First-principles data

MgNiRh2C (P4/mmm, tetragonal) / r2SCAN meta-GGA / occupation n_3d per Ni atom 8.8 / barycentre of the filled part of the Ni 3d band referenced to the Fermi energy -1.93 eV / occupation n_4d per Rh atom 8.3 / barycentre of the filled part of the Rh 4d band referenced to the Fermi energy -2.75 eV / occupation n_2p per C atom 3.3 / barycentre of the filled part of the C 2p band referenced to the Fermi energy -5.91 eV
SrCrF4 (I4/mcm, tetragonal) / r2SCAN+U / occupation n_3d per Cr atom 4.3 / occupied Cr 3d band center relative to the valence band maximum -1.08 eV / occupation n_2p per F atom 5.7 / occupied F 2p band center relative to the valence band maximum -5.07 eV
TlSr4Al2O9 (I4/mmm, tetragonal) / r2SCAN meta-GGA / occupation n_2p per O atom 5.2 / barycentre of the filled part of the O 2p band referenced to the Fermi energy -1.84 eV
LaRuPtGa2 (P4/nmm, tetragonal) / r2SCAN meta-GGA / occupation n_5d per La atom 2.0 / barycentre of the filled part of the La 5d band referenced to the Fermi energy -2.60 eV / occupation n_4f per La atom 0.2 / barycentre of the filled part of the La 4f band referenced to the Fermi energy -1.56 eV / occupation n_4d per Ru atom 7.5 / barycentre of the filled part of the Ru 4d band referenced to the Fermi energy -1.69 eV
CeCu4Al (Cmmm) / r2SCAN meta-GGA / occupation n_3p per Al atom 2.6 / barycentre of the filled part of the Al 3p band referenced to the Fermi energy -2.97 eV
Ba2ScO3Br (P4/nmm, tetragonal) / r2SCAN meta-GGA / occupation n_4p per Br atom 5.7 / occupied Br 4p band center relative to the valence band maximum -1.91 eV
Sr2Al3Si (Pmm2, orthorhombic) / r2SCAN meta-GGA / occupation n_3p per Al atom 2.6 / barycentre of the filled part of the Al 3p band referenced to the Fermi energy -2.21 eV / occupation n_3p per Si atom 3.4 / barycentre of the filled part of the Si 3p band referenced to the Fermi energy -2.63 eV
Ti5B2Se (I4/mcm) / r2SCAN meta-GGA / occupation n_3d per Ti atom 3.0 / barycentre of the filled part of the Ti 3d band referenced to the Fermi energy -1.56 eV / occupation n_2p per B atom 2.7 / barycentre of the filled part of the B 2p band referenced to the Fermi energy -2.88 eV / occupation n_4p per Se atom 4.4 / barycentre of the filled part of the Se 4p band referenced to the Fermi energy -5.92 eV
CaNi4C (P6/mmm) / r2SCAN meta-GGA / occupation n_3d per Ni atom 8.8 / barycentre of the filled part of the Ni 3d band referenced to the Fermi energy -2.06 eV / occupation n_2p per C atom 3.6 / barycentre of the filled part of the C 2p band referenced to the Fermi energy -5.64 eV
CrGaAl (P42/mmc) / r2SCAN meta-GGA / occupation n_3d per Cr atom 5.2 / barycentre of the filled part of the Cr 3d band referenced to the Fermi energy -2.77 eV / occupation n_4s per Ga atom 1.1 / barycentre of the filled part of the Ga 4s band referenced to the Fermi energy -7.23 eV / occupation n_4p per Ga atom 2.2 / barycentre of the filled part of the Ga 4p band referenced to the Fermi energy -3.66 eV
Ag3GaAl6 (P-3m1, trigonal) / r2SCAN meta-GGA / occupation n_4d per Ag atom 9.8 / barycentre of the filled part of the Ag 4d band referenced to the Fermi energy -5.80 eV / occupation n_4s per Ga atom 1.2 / barycentre of the filled part of the Ga 4s band referenced to the Fermi energy -5.31 eV / occupation n_4p per Ga atom 1.9 / barycentre of the filled part of the Ga 4p band referenced to the Fermi energy -4.72 eV
La3Ga (Pm-3m, cubic) / r2SCAN meta-GGA / occupation n_5d per La atom 2.3 / barycentre of the filled part of the La 5d band referenced to the Fermi energy -1.10 eV / occupation n_4f per La atom 0.1 / barycentre of the filled part of the La 4f band referenced to the Fermi energy -0.80 eV / occupation n_4s per Ga atom 1.2 / barycentre of the filled part of the Ga 4s band referenced to the Fermi energy -5.64 eV